crystal	system	theory	remark	lg(k$_{des}$/s⁻¹) at T = 200 °C	lg(k$_{des}$/s⁻¹) at T = 300 °C	lg(k$_{des}$/s⁻¹) at T = 400 °C
adsorbed BF$_3$ on Mo(111)	-	detailed balance with unit sticking on rev-vdW-DF2	this method missed its lab check on binding energies	4.1	6.2	7.6
CH$_3$CH(CH$_3$)NCCHNC(CH$_3$)CH$_3$ adsorbed on CoSi(100) exposing both Co and Si atoms	-	detailed balance with unit sticking on rev-vdW-DF2	this method missed its lab check on binding energies	-16.4	-9.8	-5.2
CH3NHCH2CH2N(CH3)CH3 adsorbed on Si-terminated CoSi2(111)	-	detailed balance with unit sticking on rev-vdW-DF2	this method missed its lab check on binding energies	2.2	5.2	7.3
CH$_3$C(O)CHCCH$_2$* on Si-terminated IrSi(011) (setting with b < a < c)	-	detailed balance with unit sticking on r2SCAN+rVV10//rev-vdW-DF2	the same calculation in rev-vdW-DF2 missed its lab check on binding energies	-14.4	-8.4	-4.2
AlH(N(CH3)2)2 adsorbed on Al/Co-terminated CoAl(110)	-	detailed balance with unit sticking on optB88-vdW//rev-vdW-DF2	the same calculation in rev-vdW-DF2 missed its lab check on binding energies; some starts fell apart, so it may be short-lived	-14.9	-8.9	-4.8
adsorbed NHNH on Ru(10$\bar{1}$5)	-	detailed balance with unit sticking on r2SCAN+rVV10//rev-vdW-DF2	the same calculation in rev-vdW-DF2 missed its lab check on binding energies	-18.6	-12.3	-7.9
adsorbed AlCl2F on Al-terminated Al3Ta(110)	-	detailed balance with unit sticking on rev-vdW-DF2	this method missed its lab check on binding energies	-7.6	-3.3	-0.3
CH2CHCHCH2 adsorbed on Rh(211)	-	detailed balance with unit sticking on r2SCAN+rVV10//rev-vdW-DF2	the same calculation in rev-vdW-DF2 missed its lab check on binding energies; the slab's lower magnetic state isn't used	-17.0	-11.0	-6.8
Ni(iPr-dad)2 adsorbed on Si-terminated NiSi2(111)	iPr-dad: 1,4-diisopropyl-1,4-diazabutadiene	detailed balance with unit sticking on r2SCAN+rVV10//rev-vdW-DF2	the same calculation in rev-vdW-DF2 missed its lab check on binding energies	4.7	7.1	8.8
SiCl$_2$ adsorption on Si-terminated MnP-type RhSi(011), axes ordered b < a < c	-	detailed balance with unit sticking on RPBE//rev-vdW-DF2	the same calculation in rev-vdW-DF2 missed its lab check on binding energies	-2.3	1.0	3.3
CH3Cl adsorbed on Si-terminated hexagonal MoSi2(10-11)	-	detailed balance with unit sticking on r2SCAN+rVV10//rev-vdW-DF2	the same calculation in rev-vdW-DF2 missed its lab check on binding energies	11.0	11.5	11.8
SiH$_2$I$_2$ on the Si-terminated (111) surface of C54-phase TiSi$_2$	-	detailed balance with unit sticking on optB88-vdW//rev-vdW-DF2	the same calculation in rev-vdW-DF2 missed its lab check on binding energies; a pose with a barely broken bond is lower; some starts fell apart, so it may be short-lived	11.2	12.1	12.6
adsorbed AlCl3 on Al/Ir-terminated IrAl(110)	-	detailed balance with unit sticking on rev-vdW-DF2	this method missed its lab check on binding energies	-4.7	-1.1	1.5
SiO* on Si-terminated Mo$_5$Si$_3$(110)	-	detailed balance with unit sticking on optB88-vdW//rev-vdW-DF2	the same calculation in rev-vdW-DF2 missed its lab check on binding energies	-6.5	-2.5	0.3
CH$_3$C(CH$_2$)CH$_3$* on γ-TiAl(110) with Al termination	-	detailed balance with unit sticking on r2SCAN+rVV10//rev-vdW-DF2	the same calculation in rev-vdW-DF2 missed its lab check on binding energies; the slab's lower magnetic state isn't used	10.4	11.3	11.9
CH$_3$NH$_2$ adsorbed on the Si-terminated TiSi(210) surface (b < c < a)	-	detailed balance with unit sticking on rev-vdW-DF2	this method missed its lab check on binding energies	2.7	5.1	6.7
adsorbed SiCl(CH$_3$)$_3$ on Ir(111)	-	detailed balance with unit sticking on optB88-vdW//rev-vdW-DF2	the same calculation in rev-vdW-DF2 missed its lab check on binding energies	9.0	10.1	10.9
P(CH$_3$)$_3$ adspecies on the Al termination of CuAl$_2$(001) (theta phase)	-	detailed balance with unit sticking on r2SCAN+rVV10//rev-vdW-DF2	the same calculation in rev-vdW-DF2 missed its lab check on binding energies	3.0	5.2	6.8
adsorbed WCl$_5$ on W(110)	-	detailed balance with unit sticking on rev-vdW-DF2	this method missed its lab check on binding energies; some starts fell apart, so it may be short-lived	-41.7	-31.3	-24.0
AlH(CH$_3$)I* on Al-terminated Al$_3$Ti(110)	-	detailed balance with unit sticking on optB88-vdW//rev-vdW-DF2	the same calculation in rev-vdW-DF2 missed its lab check on binding energies	-2.0	1.3	3.7